Calculated properties

formula & symmetry & system & theory & nearest-neighbour distance d_NN of Rh (neighbour: Sb), charge -2 [Å] & magnitude of the Rh displacement from its lattice site for defect charge -2 [Å] \\
\hline
GaAlSb2 & P-4m2 & Rh on Al's site, an ordered alloy & HSE06 & 2.56 & 0.17 \\